{"compound": "Sr2RuGa", "space_group": "R3m, rhombohedral", "method": "PBEsol+DMFT", "long-time d-shell moment in the paramagnet (maximum over sites) [μB]": 0.096, "instantaneous d-shell moment (maximum over sites) [μB]": 1.379}
{"compound": "Pd2Au2Bi", "system": "(100) slab, approximately 14 Å thick, indexed in the ordered unit cell, with Pt on the outermost Au sites", "method": "optPBE-vdW", "remark": "doubtful: the cells may differ in a second way, such as a distortion that only some of them made, so their differences needn't come from the stated change", "work function Φ [eV]": 4.72}
{"compound": "Hf2PSe2", "space_group": "R-3m, rhombohedral", "method": "LDA", "V/N [Å3/atom]": 20.7}
{"compound": "Ba3CoC4", "space_group": "P-1, triclinic", "method": "PBEsol", "unit-cell parameter a [Å]": 4.002, "lattice constant b [Å]": 4.767, "cell parameter along the c axis [Å]": 8.699, "D_calc [g/cm³]": 5.401, "average nearest-neighbor distance ⟨dNN⟩ [Å]": 1.954, "average bond length from Co to its 2 closest atoms [Å]": 1.813}
{"compound": "Mg2YAg", "space_group": "F-43m, cubic", "method": "PBEsol", "compression modulus [GPa]": 56}
{"compound": "IrPdGe2", "space_group": "Pmn21, orthorhombic", "method": "mBEEF", "DOS near EF (about ±0.4 eV) [states/eV per atom]": 0.230}
{"compound": "Hf6C5", "space_group": "R-3m, rhombohedral", "method": "r²SCAN+SOC", "DOS near EF (about ±0.4 eV) [states/eV per atom]": 0.402}
{"compound": "NaReF6", "space_group": "Fm-3m, cubic", "system": "(001)-oriented surface, 8.4 Å thick", "method": "r²SCAN+D3(BJ)-ATM", "remark": "doubtful: the run may have ended in a false, metastable or unconverged electronic or spin state", "DOS near EF (about ±0.2 eV) [states/eV per atom]": 0.716}
{"compound": "AlNbO4", "space_group": "P2/c, monoclinic", "system": "(001)-oriented surface, 9.7 Å thick", "method": "HSE03", "electron affinity χ [eV]": 3.61}
{"compound": "Ti2FeRh5B2", "space_group": "P4/mbm, tetragonal", "system": "neutral iron-on-titanium antisite defect (FeTi), 40-atom host supercell, chemical potentials taken from the elemental phases", "method": "PET-OMat-S (machine-learned potential)", "ΔEf [eV]": 1.97}
{"compound": "La3ScN2O3", "space_group": "Cm, monoclinic", "method": "r²SCAN", "electron effective mass m* [m0]": 1.04}
{"compound": "Ag4Cu3", "space_group": "C2/m, monoclinic", "system": "(100)-oriented surface, 9.4 Å thick", "method": "r²SCAN+SOC", "DOS near EF (about ±0.2 eV) [states/eV per atom]": 0.294}
{"compound": "Ni7Sn8", "space_group": "P2/m, monoclinic", "system": "neutral tin interstitial (Sn_i), 30-atom supercell", "method": "r²SCAN", "maximum host-atom displacement Δr_max [Å]": 2.252}
{"compound": "2H-SnS2", "system": "2D form, N = 2 layers", "experiment": "SnS2 (P-3m1): electron affinity = 4.24 eV", "method": "HSE06@PBE", "electron affinity χ [eV]": 4.93}
{"compound": "La6P5S", "space_group": "C2/m, monoclinic", "system": "(010)-oriented surface, 18.9 Å thick", "method": "PBEsol", "specific surface energy [J m-2]": 1.42}
{"compound": "Cu2CoGeS4", "space_group": "I-42m, tetragonal", "system": "gallium-on-germanium substitution (GaGe), 1 out of 4", "method": "r²SCAN", "remark": "not the ground state", "substitution energy E_sub [eV]": -0.97}